Calculations on Ru at the Σ9 (114)[1-10] symmetric tilt grain boundary in fcc Rh (substituting for Rh 3.4 Å from the boundary plane, one solute atom per 1.23 nm²) with r²SCAN (remark: this method missed its lab check) yield a segregation energy ΔE_seg from a bulk Rh substitutional site (negative if bound) of -0.04 eV.